First-principles data

Q: What does DFT-r2SCAN give for a (110) slab of CrNdB$_4$ in Cmmm, orthorhombic?
A: The work function is 3.68 eV.

Q: What does DFT-r2SCAN give for CdAg$_2$GeTe$_4$ in I-4m2, tetragonal?
A: The theoretical band gap is 0.00 eV.

Q: What does DFT-r2SCAN give for Tm6SeO12 in R-3?
A: The lattice thermal conductivity in its best direction at 300 K by the Boltzmann equation in r2SCAN is 6.24 W/(m K).

Task: estimate the DFT-r2SCAN result for BaTaO3 in Pm-3m.
Answer: root-mean-square Fermi velocity 7.36 10⁵ m/s